{"compound": "zircon-type hafnium silicate", "system": "phosphorus–vacancy complex (PSi–VO), charge +1, atom: P with 3 O at 1.60 to 1.61 Å, part of the defect", "method": "r2SCAN ΔSCF", "remark": "such values missed their lab check, which had only other elements", "ΔEB(P 2p) relative to P_Si (q = +1) [eV]": -1.91, "initial-state term of ΔEB(P 2p) (reference: P on the Si site, defect charge +1) [eV]": -1.46, "P 2p XPS shift due to final-state effects (referenced to phosphorus substituting for silicon in the +1 charge state) [eV]": -0.45}
{"compound": "indium phosphide (InP)", "system": "beryllium–vacancy complex (BeIn–VP), charge +2, atom: P with 1 Be at 2.14 Å and 3 In at 2.57 to 2.59 Å, 2.1 Å from the defect", "method": "r2SCAN ΔSCF", "remark": "such values missed their lab check, which had only other elements; one k-point can split like atoms by about 0.3 eV", "P 2p binding energy shift with respect to the pristine bulk [eV]": 0.36, "P 2p initial-state CLS vs. defect-free bulk [eV]": 0.27, "final-state contribution to the P 2p core-level shift relative to the perfect crystal [eV]": 0.09}
{"compound": "4H-silicon carbide", "system": "germanium–phosphorus complex (GeSi–PSi), 4H polytype, charge +1, on the Si site with 4 C at 1.89 to 1.90 Å and the Si site with 4 C at 1.88 to 1.89 Å, atom: P with 4 C at 1.81 to 1.82 Å, part of the defect", "method": "r2SCAN ΔSCF", "remark": "such values missed their lab check, which had only other elements", "ΔEB(P 2p) relative to P_Si (q = +1) [eV]": -0.02, "initial-state term of ΔEB(P 2p) (reference: P on the Si site, defect charge +1) [eV]": -0.03, "P 2p XPS shift due to final-state effects (referenced to phosphorus substituting for silicon in the +1 charge state) [eV]": 0.01}